## Ca₅Ga₂Ge (I4/mcm)
DFT-r2SCAN results
magnetisation: 0.033 T
spin polarisation at Fermi level: 18 %

## Cr₂SnTe₄ (Fd3̄m)
r²SCAN+rVV10 results
magnetisation: 0.36 T
spin polarisation at Fermi level: 47 %

## AgCu₂F₈ (I222)
DFT-r2SCAN results
magnetisation: 0.082 T

## YCo₂Ga (R3̄m)
DFT-r2SCAN results
magnetisation: 0.52 T
spin polarisation at Fermi level: -22 %

## Ti₂(SO₄)₃ (P1̄)
r²SCAN+U results
magnetisation: 0.10 T

## Rb₂Pu(BO₃)₂ (R3̄m)
r²SCAN+U results
magnetisation: 0.28 T

## YScAs (I4/mmm)
DFT-r2SCAN results
magnetisation: 0.23 T
spin polarisation at Fermi level: -15 %

## CoFe(PO₄)₂ (P1)
r²SCAN+U results
magnetisation: 0.028 T

## ScAm₆O₁₂ (R3̄)
DFT-r2SCAN results
magnetisation: 1.41 T
spin polarisation at Fermi level: 100 %

## Rb2UI2Cl4 (I4/mmm)
r²SCAN+U results
magnetisation: 0.068 T

## CaYPuO₆ (P3̄1c)
r²SCAN+U results
magnetisation: 0.088 T

## KLiPa₂Se₅ (I4/mcm)
r²SCAN+rVV10 results
magnetisation: 0.10 T